Compound & Symmetry & Case & Functional & Result \\
\hline
LaCoGaGe2 & I4mm & - & r2SCAN & theoretical density 7.40 g cm⁻³; formation energy with respect to competing phases 10 meV/atom; cohesive energy E_c 4.42 eV atom⁻¹; D(E_F) 0.34 per eV per atom \\
TbSc2Ni3Sb3 & #44 & - & r2SCAN & ΔE_f -0.98 eV atom⁻¹ \\
Lu2S3 (lutetium(III) sulfide) & #62 & interstitial H & r2SCAN, against HSE06's band edges & distance of the deepest charge transition level from the closer band edge 0.33 eV; donor level below the CBM 0.33 eV; acceptor level of interstitial hydrogen above the valence-band maximum 1.15 eV \\
Na5Ba2Sb3 & #139 & - & r2SCAN & magnetization M 0.00 μB per atom \\